DFT results

With PBEsol, we obtain for the band of the torsion of OH bonded to Si (one mode per cell) at the reacting site before the step O-HfCl3* + N2H4 → O-HfCl2(NHNH2)* + HCl (earlier: HfCl4 binds at O-H and loses Cl as HCl) on hydroxylated α-cristobalite SiO2(101) (single silanols, 4.9 OH/nm²) (cell area 1.6 nm²) (remark: not checked against measurements; rough, from few k-points) a sum of the two in-plane components of the infrared intensity per cell of 110 km/mol.
With PBEsol, we obtain for the band of the antisymmetric deformation of CH3 bonded to N (the higher in wavenumber of 2 such; one mode per cell) at the reacting site after the step Si-H* + Hf(NEtMe)4 → Si-NEtMe* + HfH(NEtMe)3 on H–Si(100)(2×1) with one Si–H bond per dimer atom (cell area 1.2 nm²) (remark: not checked against measurements; the product may have lower forms; rough, from few k-points) a sum of the two in-plane components of the infrared intensity per cell of 27 km/mol.
With rev-vdW-DF2, we obtain for the band of the scissor of NH2 bonded to Si (2 modes per cell) at the reacting site before the step N-H* + SiMe3Cl → N-SiMe2Cl* + CH4 on (0001) face of beta-Si3N4 carrying 6.0 NH2 sites and 6.0 NH sites per nm² (cell area 1.5 nm²) (remark: not checked against measurements) a surface-normal component of the infrared intensity per cell of 56 km/mol.
With rev-vdW-DF2, we obtain for the band of the O-H stretch of OH bonded to Hf (one mode per cell) on amorphous HfO2 with 6.7 OH per nm² (1.2 nm² cell) (remark: not checked against measurements; one small patch, and a learned potential made the glass) a surface-normal component of the infrared intensity per cell of 0.2 km/mol.